Calculated properties

crystal; symmetry; case; expt.; functional; remark; result
Ag2 Ga2 Sc1 Sr1; P-3m1; +2.25% uniaxial strain along [0001], other dimensions held; -; HSE; -; "near-Fermi-level density of states (DOS, window half-width ≈ 0.2 eV) 0.376 states/eV per atom; total energy per atom referenced to zero strain 3.346 meV atom⁻¹; axial stress under uniaxial loading (tensile positive) 2.043 GPa"
As2 Ni8 P1; C2/m; +1.6% biaxial strain in the (001) plane, other dimensions held; -; HSE; -; near-Fermi-level density of states (DOS, window half-width ≈ 0.4 eV) 0.327 states/eV per atom
Li4UO5; I4/m; +1.5% biaxial strain in the (001) plane; -; rev-vdW-DF2; -; volume 10.2 A^3/atom
Ag1 Gd1 Mg2; I4/mmm; at 3 GPa; -; PBEsol+U+SOC; -; "near-Fermi-level density of states (DOS, window half-width ≈ 0.4 eV) 0.435 states/eV per atom; maximum site-projected spin moment 7.013 μB; maximum absolute site-resolved orbital moment m_orb 0.012 μB"
Y5Rh2O12; C2/m; at 4 GPa; -; GGA-PBEsol; doubtful: the smearing may have much effect on the result; maximum site-projected spin moment 0.634 μB
Ge1 Sb2 Se2 Te2; R-3m; at 2 GPa; -; r²SCAN; -; "unit cell dimension a 4.107 Å; c 37.30 Å; density 6.667 g/cm3; mean distance to the closest neighbouring atom 2.874 Å; shortest Se nearest-neighbour distance 2.871 Å; distance from Se to its farthest first-shell neighbor 3.127 Å"
Ag2 Ni1 Y3; P4/mmm; -; -; GGA-PBEsol; -; "elastic constant C33 116.8 GPa; elastic constant C44 33.77 GPa; ν (Hill average) 0.321; longitudinal sound velocity v_l (polycrystalline) 4.214 km/s; transverse acoustic velocity v_T in polycrystalline form 2.165 km/s; Debye characteristic temperature from elastic data 260.0 K"
kyanite (Al2SiO5); P-1; -2.4% biaxial strain in the (100) plane; unstrained Al2SiO5 (kyanite, P-1): band gap = 9.4 eV (300 K, normal-incidence specular reflectance); HSEsol; -; calculated VBM–CBM gap 7.92 eV
Ga3 Ru7; C2/m; -; -; GGA-PBEsol; -; Debye characteristic temperature from elastic data 373.5 K
Mn2AlB2 MAB phase; Cmmm; +1.2% biaxial strain in the (001) plane; -; HSE; doubtful: the run may have ended in a false, metastable or unconverged electronic or spin state; magnetic moment 0.20 Bohr magnetons per atom
Ga2Al4N5P; P3m1; -; -; r2SCAN+SOC; -; calculated VBM–CBM gap 0.00 eV
Au1 Co6 Cu1; P2/m; -; -; N12; -; "near-Fermi-level density of states (DOS, window half-width ≈ 0.2 eV) 1.120 states/eV per atom; electron spin polarization in an energy window around E_F -73.73 %; maximum site-projected spin moment 1.592 μB"
TaWMoS6; Cm; -2% biaxial strain in the (001) plane; -; LDA; -; near-Fermi-level density of states (DOS, window half-width ≈ 0.2 eV) 0.312 states/eV per atom
Ge3 Ru8 Sn1 Zr4; Pm-3m; -; -; PET-OMat-S (machine-learned potential); without LO-TO splitting; highest optical phonon frequency at Γ 280 1/cm
Cd3 Pb3 S2 Te4; P4mm; -; -; r²SCAN; -; ΔE_f -0.45 eV atom⁻¹
SrRu2O6; P-31m; -0.75% biaxial strain in the (11-20) plane; -; r²SCAN; -; "total energy per atom referenced to zero strain 0.681 meV atom⁻¹; mean in-plane stress σ_∥ (positive = tensile) -0.960 GPa"
Np1 Pd2 Si2; I4/mmm; +2.4% biaxial strain in the (110) plane; -; HSE; not the ground state; calculated VBM–CBM gap 0.00 eV
Al1 Mo2 N1; P63/mmc; +1% biaxial strain in the (11-20) plane; -; GGA-PBEsol; -; volume 12.7 A^3/atom
K4 Ni1 Pd1 Se4; C2/m; -; -; GGA-PBEsol; -; calculated lowest direct bandgap 0.702 eV
Cl12 Ni1 Ta2; P-1; -3.6% uniaxial strain along [100]; -; HSE; doubtful; m_e* 2.96 m₀
Ag1 Cu1; P4/mmm; -; Ag1 Cu1 (amorphous): density = 9.75 g/cm³ (metallic glass); r²SCAN; -; "unit cell dimension a 2.774 Å; c 3.754 Å; density 9.853 g/cm3; mean distance to the closest neighbouring atom 2.715 Å; shortest Ag nearest-neighbour distance 2.715 Å; distance from Ag to its farthest first-shell neighbor 2.774 Å"
Co4 Ir3; Imm2; -; -; r²SCAN; not the ground state; magnetic moment 1.18 Bohr magnetons per atom
MnCuZn6; P4/mmm; +3% biaxial strain in the (001) plane, other dimensions held; -; PBEsol+SOC; -; magnetic moment 0.40 Bohr magnetons per atom
Hf1 N6 V1 Zr4; C2/m; -; -; r²SCAN; -; volume 13.0 A^3/atom
O1 Sn1; Cmce; -; -; rev-vdW-DF2; -; harmonic mean of the directional hole effective masses 0.883 m₀
Ba1 O6 Pb1 Ti2; Pmm2; on the lattice of BaPbSn2O6; -; HSE; -; calculated VBM–CBM gap 3.10 eV
Ga1 In1 P1 Sb1; Pmmm; -; -; GGA-PBEsol; -; volume 20.9 A^3/atom
Al5 As4 In1 P2; P3m1; -1% uniaxial strain along [1-100]; -; PET-OMAD-S (machine-learned potential); -; "total energy per atom referenced to zero strain 0.670 meV atom⁻¹; axial stress under uniaxial loading (tensile positive) -0.935 GPa"
Be3 Hg1 Te4; P-43m; -; -; SCAN; -; ΔE_f -0.32 eV atom⁻¹
Fe1 Ga2 Hf1 Mn1; I-4m2; -; -; PET-OMat-S (machine-learned potential); -; ΔE_f -0.19 eV atom⁻¹
Al1 Pt2 Ti1; P4/mmm; -2% biaxial strain in the (001) plane; -; GGA-PBEsol; doubtful; total energy per atom referenced to zero strain 7.791 meV atom⁻¹
Au3 V1; P63/mmc; -; -; rSCAN; -; calculated VBM–CBM gap 0.00 eV